Simulation summary

iridium solute at the Σ9 (221)[1-10] coincidence-site-lattice symmetric tilt boundary in bcc molybdenum, on the Mo site under the strongest compression, 1 solute/0.89 nm² by r²SCAN (remark: this method missed its lab check) -> impurity segregation energy with respect to the substitutional position in bulk Mo (negative = attractive) -1.71 eV